Simulation summary

| Formula | Space group | Theory | Shear modulus (Hill average) [GPa] | Young's modulus (Hill average) [GPa] | Elastic constant C11 [GPa] | Elastic constant C12 [GPa] | Elastic constant C13 [GPa] | Elastic constant C33 [GPa] |
|---|---|---|---|---|---|---|---|---|
| Gd2Ni2In | P4/mbm | PET-OMat-S (machine-learned potential) | 32.03 | 84.40 | 115.9 | 57.25 | 61.01 | 104.3 |
| Y3Sb2Bi | P-3m1, no. 164 | PET-OMat-S (machine-learned potential) | 29.22 | 74.42 | 91.54 | 30.20 | 42.42 | 79.07 |